Calculated properties

Al2Se3 (#33), uniaxial [100] strain of -0.8% by GW (G₀W₀@r2SCAN) => calculated smallest direct gap 2.164 eV; vs expt.: unstrained Al2Se3 (wurtzite, P63mc): band gap = 3.1 eV (298 K)
CSe2 (#136), at 3 gigapascals by r2SCAN+D3(BJ) (remark: doubtful) => calculated smallest direct gap 1.826 eV
Pb4Nb2O9 (#176) by HSE => calculated smallest direct gap 3.842 eV
monoclinic AgSbS2 (#15) by HSE06@PBE => calculated smallest direct gap 2.317 eV; vs expt.: band gap = 1.7 eV (miargyrite)
CsRb2BiO4 (I-42m) by GGA-PBEsol => calculated smallest direct gap 1.792 eV
CaPb2Hf3O9 (#65), at 4.5 gigapascals by DSH (remark: doubtful: differences from other cells or methods may come from unequal k-meshes, smearings or other settings) => calculated smallest direct gap 5.002 eV
Al2Te3 (#44) by HSE => calculated smallest direct gap 1.792 eV, direction-averaged hole mass mh (harmonic mean) 0.670 m₀; vs expt.: Al2Te3 (wurtzite, P63mc): optical gap = 2.2 eV (300 K)
C17H15NO4 (#1), at 3 gigapascals by HSE06+D3 => calculated smallest direct gap 3.358 eV
Hf2SnS3Se3 (P3m1) by HSE => calculated smallest direct gap 1.955 eV
beta-UCdO4, +2.4% strain along [001], no Poisson relaxation by r²SCAN => calculated smallest direct gap 2.275 eV
V2MoO8 (C2/m), at 6 GPa by HSE => calculated smallest direct gap 1.952 eV
LiCd2InSe4 (#121), under biaxial strain of -3% in the (001) plane by TASK => calculated smallest direct gap 2.430 eV